Simulation summary

Compound; Space group; System; Theory; Result
Nb3CN; #160; in the Zr3CN lattice; PBEsol; "mean nearest-neighbour (NN) spacing 2.241 angstrom; average distance from the Nb site to its first coordination shell 2.279 angstrom"
ScNi2Sn; #225; in the ScNi2Ga lattice; PBEsol; "mean nearest-neighbour (NN) spacing 2.581 angstrom; average nearest-neighbor distance at the 8-coordinate Sn site 2.581 angstrom"
tetragonal CsO2; -; (110) in-plane biaxial strain of +3%, no out-of-plane cell relaxation; r2SCAN; "mean nearest-neighbour (NN) spacing 1.909 angstrom; shortest O nearest-neighbour distance 1.331 angstrom; longest O–neighbour distance in the first coordination sphere 1.331 angstrom"
InSc2N3; #119; in the InGa2N3 lattice; PBEsol; "mean nearest-neighbour (NN) spacing 2.006 angstrom; average nearest-neighbor distance at the 4-coordinate Sc site 1.997 angstrom"
delta-TiH2; -; (001) in-plane biaxial strain of +2%, no out-of-plane cell relaxation; r2SCAN; "mean nearest-neighbour (NN) spacing 1.933 angstrom; shortest H nearest-neighbour distance 1.933 angstrom; longest H–neighbour distance in the first coordination sphere 1.933 angstrom"
ScInN2; #166; [0001], [1-100] shear strain component = +1.8%; PBEsol; "mean nearest-neighbour (NN) spacing 2.244 angstrom; shortest In nearest-neighbour distance 2.291 angstrom; longest In–neighbour distance in the first coordination sphere 2.330 angstrom"
CdGeN2; #166; in the ZnGeN2 lattice; PBEsol; "mean nearest-neighbour (NN) spacing 2.054 angstrom; average nearest-neighbor distance at the 6-coordinate Cd site 2.273 angstrom"
B2 YZn; Pm-3m; +3% uniaxial strain along [001], other dimensions held; PBEsol; "mean nearest-neighbour (NN) spacing 3.080 angstrom; shortest Y nearest-neighbour distance 3.080 angstrom; longest Y–neighbour distance in the first coordination sphere 3.080 angstrom"